We ran LC-ωPBE-D3(BJ)/SMD//B3LYP-D4 on the splitting of Si(OH)F₂-OH at its Si-O bond by H₂PO₄⁻ dissolved in water (plus 3 explicit H2O, etchant conc. 1 M, proceeding associatively) (remark: this method missed its lab check) and found that its Gibbs energy ΔG of the post-reactive complex relative to the reactants at infinite separation (25 °C) is 6.6 kJ mol⁻¹. We ran r²SCAN with half a core hole on an O atom (neighbours Ga at 1.77 Å (which has 3 O), Zn at 1.96 Å (4 O), Zn at 2.02 Å (4 O); 1.86 Å from the defect) at an O vacancy (charge +2; the missing O was bonded to 1 Ga and 2 Zn; nearest metals Zn at 2.0 Å, Ga at 2.0 Å, Zn at 2.5 Å, Zn at 3.2 Å and Ga at 3.2 Å) in a-GaZnO (Ga:Zn = 1:5) (spectral broadening 1 eV, measured ZnO peak used as the energy calibration standard) (remark: not checked against measurements; a learned potential made the glass) and found that its peak absorption cross section at the oxygen K edge (1st peak out of 5) is 0.83 Mb, its absolute height of the 2nd of 5 peaks in the oxygen K-edge absorption spectrum is 0.82 Mb, its photoabsorption cross-section σ at the 3rd of 5 O K-edge peaks is 1.09 Mb, its O K-edge NEXAFS peak height (absolute cross section, 4th of 5 peaks) is 0.54 Mb and its O K-edge NEXAFS peak height (absolute cross section, 5th of 5 peaks) is 0.61 Mb. We ran DD-PBE0 on HSE06 geometries on the Li_Ga–Hᵢ complex in GaN (charge 0, spin 1/2, about Cs symmetry, nucleus: N with 3 Ga at 1.94 to 1.98 Å and 1 Li at 2.12 Å, with the most spin) and found that its isotropic hyperfine parameter A_iso of ¹⁴N is 21.8 MHz, its ¹⁴N dipolar HFCC A_dip (A∥ = A_iso + 2A_dip) is 33.3 MHz, its ¹⁴N nuclear quadrupole coupling constant is 3.92 MHz and its net spin within the atom's Voronoi cell is 0.704 electrons. When the gas-phase abstraction by atomic Cl from Ni(tmeda)Cl₂, giving Ni(CH₃N(CH₂)CH₂CH₂N(CH₃)CH₃)Cl₂ and HCl (tmeda: tetramethylethylenediamine) is calculated with r²SCAN-D4//ωB97X-D3(BJ) (remark: the same calculation in ωB97M-V missed its lab check on activation energies; spin-contaminated; part of the path wasn't followed, so the barrier may be higher; a lower saddle may exist), the ΔH‡ (298 K, doublet path, vs. separated reactants) is 12.4 kJ mol⁻¹. We ran optB88-vdW//rev-vdW-DF2 on TiI₄ on Al-terminated Al₃Ti(110) with 5.7 preadsorbed C₂H₅ per nm² (1.4 nm² surface supercell) (remark: the same calculation in rev-vdW-DF2 missed its lab check on clean surfaces) and found that its Ead (negative = bound) is -0.69 eV. We ran HSE06 on r²SCAN+rVV10 geometries on monolayer In₂Se₂Te in the α-In₂Se₃ structure with atomic sequence Se–In–Te–In–Se from bottom to top (polar start, lower cation fourfold and upper cation sixfold coordinated, relaxed) (remark: not checked against measurements; another form is lower than the polar one) and found that its computed band gap Eg is 0.60 eV. When the Ca_Al defect in cubic AlAs₄In₃ (space group P4̄3m, No. 215) (alloy with ordered site occupancies) is calculated with r²SCAN+rVV10, the Ca–As nearest-neighbour bond length for charge -1 is 2.78 Å and the off-center displacement of Ca (charge state -1) is 0.07 Å. When the Na_Zn–Si_Zn complex in OZn (charge state +1, C1 symmetry) is calculated with PBEsol at r²SCAN's lattice, the interatomic distance d_Si–O from the defect Si, averaged over 4 adjacent O atoms is 1.670 Å. We ran HSE06 (relaxed in HSE06) + transition-state theory with r²SCAN prefactors on interstitial H in amorphous In-Si oxide (In:Si = 5:1) (mean over sites) (remark: a learned potential made the glass; not checked against measurements) and found that its log10 of the intersite proton jump rate in Hz at 100 °C, lowest-barrier hop between O sites, charge state +1 is 4.7, its log10 of the intersite proton jump rate in Hz at 250 °C, lowest-barrier hop between O sites, charge state +1 is 7.1 and its log10 of the intersite proton jump rate in Hz at 400 °C, lowest-barrier hop between O sites, charge state +1 is 8.5. We ran ωB97X-D3(BJ) on the gas-phase protolysis Ni(acac)2 + (CH3)3CNH2 → Ni((CH3)3CNH)(acac) + Hacac (Hacac: acetylacetone (enol), acac: acetylacetonate) (remark: a ground state's spin is unsure) and found that its r(Ni–O) of the reacting bond in the first reactant is 1.93 Å, its Mayer bond order of the reacting Ni-O bond in the first reactant is 1.03 and its q(Ni) (Hirshfeld, reactant 1) is 0.42 e. When a Zn atom (bonded to 4 O and 1 H; to 4 O without the defect; 1.97 Å from the defect) at an O vacancy holding one H (charge +1; as H on metal; the missing O was bonded to 1 In, 1 Ga and 1 Zn; nearest metals Ga at 1.8 Å, Zn at 2.0 Å, In at 2.2 Å, In at 3.3 Å and In at 3.7 Å) in amorphous InGaZnO_x (In/Ga/Zn molar ratio 10/1/1) is calculated with r²SCAN (remark: not checked against measurements; a learned potential made the glass; the structure isn't a minimum in HSE06; without the cell's charged background, about 0.2 eV higher per unit of positive charge; with the core hole its sign may differ), the initial-state Zn 1s core-level binding energy shift relative to the Zn average in the defect-free film is 0.17 eV and the ΔEB(Zn 1s, initial state) with respect to the same site in the defect-free cell is 0.60 eV. We ran r²SCAN+rVV10 on tetragonal P42/nmc HfO₂ with Sn substituting 6.25% of the cations (epitaxially strained to the (111) plane of the polar phase at -2% biaxial strain, in its own lowest-energy orientation, single Hf₃₀Sn₂O₆₄ SQS) (remark: the tetragonal cell is distorted, and is tetragonal only on average) and found that its mean bond length around Sn is 2.075 Å. We ran r²SCAN on a Σ7 (321)[1̄11] symmetric tilt boundary in fcc Al doped substitutionally with Cd (52-site bicrystal (narrowest width 4.9 Å, GBs 14 Å apart) with one Cd per 0.30 nm² of GB, stretched normal to the GB plane at 0 K with the lateral cell vectors frozen, strain defined with respect to the clean GB cell's length) and found that its d_Al–Al, most-stretched bond, at σ_max is 4.40 Å, its largest empty-sphere radius at the maximum stress, measured to nuclear centres is 2.3 Å and its largest shear offset between neighbouring atoms at the highest stress is 0.5 Å. We ran r²SCAN-D4//ωB97X-D3(BJ) on the gas-phase oxidative addition Rh(MeCp) + CH3CH2I → Rh(C2H5)(MeCp)I (remark: the same calculation in ωB97M-V missed its lab check on activation energies; backside and radical paths weren't searched) and found that its Δ‡H at 298 K (triplet PES, referenced to separated reactants) is -92.7 kJ mol⁻¹. When the W_Al defect in α-Al₂O₃ (space group R3̄c, No. 167) (overall spin moment 0 μB when the defect charge is +3, 1 μB when it is +2) is calculated with r²SCAN + one-dimensional multiphonon theory with HSE06 coupling (remark: a lower state was found; the repulsion is overstated; such values missed their lab check badly, and real capture can be far faster), the direct multiphonon hole capture cross-section at 300 K, charge state +2 is 1.2e-23 cm². We ran DD-RSH-CAM on the Ni_Hf defect in tetragonal HfO₄Si (space group I4₁/amd, No. 141) and found that its Ni–O nearest-neighbour bond length for charge +2 is 1.88 Å, its off-center displacement of Ni (charge state +2) is 0.51 Å, its Ni–O nearest-neighbour bond length for charge +1 is 1.89 Å, its off-center displacement of Ni (charge state +1) is 0.47 Å, its Ni–O nearest-neighbour bond length for charge -1 is 2.03 Å and its off-center displacement of Ni (charge state -1) is 0.26 Å.